Simulation summary

We ran r2SCAN+U on the calcium manganese zirconium oxide Ca2MnZrO6 in P2_1/c, monoclinic and found that its Zr rms displacement from equilibrium along a, ⟨u_a²⟩^(1/2), at 298 K is 0.056 angstrom, its b-axis RMS displacement of Zr at 298 K is 0.055 angstrom, its r.m.s. amplitude of thermal vibration of Zr along the c-axis at T = 298 K is 0.057 angstrom, its O rms displacement from equilibrium along a, ⟨u_a²⟩^(1/2), at 298 K is 0.076 angstrom, its b-axis RMS displacement of O at 298 K is 0.077 angstrom and its r.m.s. amplitude of thermal vibration of O along the c-axis at T = 298 K is 0.078 angstrom. We ran DFT (r2SCAN) on protoenstatite (magnesium metasilicate) and found that its Mg rms displacement from equilibrium along a, ⟨u_a²⟩^(1/2), at 298 K is 0.079 angstrom, its b-axis RMS displacement of Mg at 298 K is 0.077 angstrom, its r.m.s. amplitude of thermal vibration of Mg along the c-axis at T = 298 K is 0.069 angstrom, its Si rms displacement from equilibrium along a, ⟨u_a²⟩^(1/2), at 298 K is 0.059 angstrom, its b-axis RMS displacement of Si at 298 K is 0.067 angstrom and its r.m.s. amplitude of thermal vibration of Si along the c-axis at T = 298 K is 0.060 angstrom.